Simulation summary

CoPtO4 (space group P21/c) | r2SCAN+U | volume 9.8 Å³ per atom
Ba2SrAl2As4 (space group C2/m) | r2SCAN+rVV10 | calculated band gap E$_g$ 0.50 eV
W2N3 (space group P63/mmc) | r2SCAN+rVV10 | Re(ε) at 633 nm 12 | ε$_2$ at 633 nm 6.6
CeBa$_6$O$_8$ (space group Fm-3m) | r2SCAN shifted to the HSE06 gap | n$_∞$ 1.85 | high-frequency relative permittivity 3.44 | refractive index n (λ = 589 nm) 1.89 | ν$_d$ 33 | E$_{onset}$ (direct absorption, α = 1/μm) 4.57 eV | calculated onset–gap separation (E$_{onset}$ − E$_{gap}$) 0.43 eV
NpInRb$_2$O$_6$ (space group Fm-3m) | HSE06 | calculated band gap E$_g$ 2.79 eV
BiPt$_4$Ba$_2$Sb$_3$ (space group P-4m2) | r2SCAN+rVV10 | σ$_{abs}$/V for a small spherical nanoparticle in water at λ = 400–700 nm 23 μm²/μm³ | σ$_{abs}$/V for a small spherical nanoparticle in water at λ = 700–1350 nm 7.3 μm²/μm³
CdAsO$_2$F (space group P2$_1$/m) | r2SCAN | cadmium 4d occupation number per atom 9.9 | normalized first moment of the occupied Cd 4d projected density of states about the VBM -7.00 eV | arsenic 4s occupation number per atom 1.4 | normalized first moment of the occupied As 4s projected density of states about the VBM -7.39 eV | arsenic 4p occupation number per atom 1.7 | normalized first moment of the occupied As 4p projected density of states about the VBM -3.97 eV
Pt$_6$NiW (space group I4/mmm) | r2SCAN | volume 14.8 Å³ per atom
TiCeF$_7$ (space group P2$_1$) | r2SCAN+U shifted to the HSE06 gap | n$_∞$ 1.56 | high-frequency relative permittivity 2.42 | refractive index n (λ = 589 nm) 1.60 | static electronic birefringence 0.026 | optical anisotropy Δn (589 nm) 0.046 | E$_{onset}$ (direct absorption, α = 1/μm) 2.57 eV
SnBi$_{12}$O$_{20}$ (space group I23) | r2SCAN | bulk modulus divided by modulus of rigidity 1.78 | longitudinal wave speed c$_L$ 3.41 km s⁻¹ | transverse sound velocity 1.93 km s⁻¹ | average sound velocity 2.15 km s⁻¹ | Debye temperature T$_D$ 252 K | minimal lattice thermal conductivity (k$_{min}$) 0.63 W m⁻¹ K⁻¹
Al$_3$CoHf$_3$Si$_2$ (space group P-62m) | r2SCAN | compression modulus 143 GPa
InPd$_3$Sr$_2$ (space group R-3m) | r2SCAN | mean Bader basin volume V$_{Bader}$ of Sr 18.7 Å^3 | mean Bader basin volume V$_{Bader}$ of Pd 24.0 Å^3 | mean Bader basin volume V$_{Bader}$ of In 22.1 Å^3